Simulation summary

Within HSE06, cubic BiHf (space group P2_13, No. 198) is found to have a theoretical band gap of 0.00 eV.
Within GGA-PBEsol, hexagonal Co4UB (space group P6/mmm, No. 191) (remark: doubtful) is found to have a theoretical band gap of 0.00 eV.
monoclinic C10H12N2 (space group P2_1/c, No. 14) (under an applied pressure of 1.5 GPa) was studied in GW (G0W0 from r²SCAN), where its theoretical band gap equals 6.22 eV.
Within r²SCAN, orthorhombic Co3Ru4Re (space group Cmm2, No. 35) (under an applied pressure of 1.5 GPa) is found to have a theoretical band gap of 0.00 eV.